With r2SCAN, without spin-orbit coupling, over all directions, we obtain for Ca5(PO4)3F (P63/m) an electron effective mass of 0.55 m_e.
With r2SCAN+rVV10, we obtain for Bi2ScS4Cl (C2/m) a free path beyond which half of the heat is carried at 300 K by the Boltzmann equation in r2SCAN of 6.8 nm, a mean lattice thermal conductivity with one isotope of each element at 300 K by the Boltzmann equation in r2SCAN of 1.69 W/(m K), a share of the heat-carrying phonons' scattering that is by four-phonon collisions at 300 K by the Boltzmann equation in r2SCAN of 15.3 % and a lattice thermal conductivity in its best direction at 300 K by the Boltzmann equation in r2SCAN of 2.68 W/(m K).
With r2SCAN, from the Fermi surface, we obtain for the yttrium rhodium germanide Y<sub>2</sub>Rh<sub>3</sub>Ge (R-3m) a mean plasma frequency of 4.36 eV.
With DD-r2SCANH with spin-orbit coupling, we obtain for the copper zinc aluminum sulfide CuZn<sub>2</sub>AlS<sub>4</sub> (I-42m) an excess of the least direct gap over the band gap by DD-r2SCANH of 0.00 eV.
Calculations on a Fe<sub>6</sub>Si<sub>2</sub>B(30-31) slab (P-62m) with DFT (r2SCAN) yield a surface energy of 2.4 J/m2.
Calculations on InTeS (P2<sub>1</sub>/c) with AMSET without the carriers' screening of phonons (r2SCAN's bands fitted to HSE06's, with spin-orbit coupling) yield a mobility of electrons at 900 K by AMSET of 19 cm²/(V s), a peak power factor with electrons at 900 K by AMSET of 10.2 μW/(cm K²), a Seebeck coefficient with 10¹⁹ electrons per cm³ at 900 K by AMSET of -207 μV/K, a peak figure of merit with electrons at 900 K for an assumed lattice of 0.55, a mobility of electrons at 900 K by AMSET along the second-best axis of 22 cm²/(V s) and a rate at which polar phonons scatter electrons in the pure crystal at 900 K of 267.0 per ps.
Calculations on SmZnSn intermetallic (P6<sub>3</sub>/mmc) with DFT (r2SCAN) yield a formation energy of -0.7 eV/atom.
Calculations on the (11-20) surface of HgGa4As4S (R3m) with r2SCAN+rVV10 yield a surface energy of 0.7 J/m2.
Calculations on Zr<sub>2</sub>Se<sub>3</sub>S<sub>3</sub> (Pm) with at 0 K, r2SCAN+rVV10 yield a largest clamped Pockels coefficient r of 3.53 pm/V, a largest clamped n³r of 84.4 pm/V and a clamped n³r over the permittivity along the field in the best direction of 8.77 pm/V.
With DFT (r2SCAN), we obtain for normal spinel Al<sub>2</sub>MgO<sub>4</sub> an electron-phonon coupling λ with 0.05 electrons per atom in r2SCAN of 0.322, a logarithmic mean energy of the phonons that couple with 0.05 electrons per atom in r2SCAN of 45.4 meV, a superconducting temperature by anisotropic theory with 0.05 electrons per atom in r2SCAN of 0.4 K and a superconducting temperature with 0.05 electrons per atom in r2SCAN of 0.4 K.
With DFT (r2SCAN), we obtain for CaPt6P2 (Pa-3) a density of 13.93 g/cm³, an energy above competing phases of -12 meV/atom, a cohesive energy of 5.51 eV/atom and a states at Fermi level of 0.33 per eV per atom.
With PBE0, of the electrons alone, at long wavelengths, we obtain for CaNb2O4 (Pbcm) a birefringence of 1.157 and a refractive index of 2.754.
Calculations on Sc<sub>2</sub>TeO<sub>6</sub> (P2<sub>1</sub>2<sub>1</sub>2<sub>1</sub>) with DFT (r2SCAN) yield an electronic permittivity by r2SCAN of 4.06.
Calculations on K<sub>2</sub>S<sub>2</sub>O<sub>6</sub> (P321) with r2SCAN+rVV10 yield a formation energy of -1.8 eV/atom. Experiment gives it a formation enthalpy of -418.62 kcal/mol (298 K).
Calculations on In3PS3 (Cmc21) with DFT (r2SCAN) yield a density of 4.15 g/cm³, an energy above competing phases of 47 meV/atom and a cohesive energy of 3.39 eV/atom. When In3PS3 (cubic) is measured, the density is 4.99 g/cm³.
Calculations on the (10-13) surface of lanthanum silver telluride LaAgTe<sub>2</sub> (P3m1) with DFT (r2SCAN) yield a surface energy of 0.3 J/m2.